Simulation summary

| compound | space group | case | method | remark | ν at 50% cumulative κ_L [THz] | phonon MFP at 50% thermal conductivity accumulation [nm] |
|---|---|---|---|---|---|---|
| 4H-SiC | P63mc | F on C's site, 4H polytype, hexagonal (h) C site, charge +1, F relaxed off the site, no free-carrier scattering, 1e20 defects/cm³, 300 K, relaxation-time approximation | r²SCAN + T-matrix and Boltzmann transport | this method missed its lab check on dopants that give free carriers; the defect's scattering is probably a little low | 2.4 | 2100 |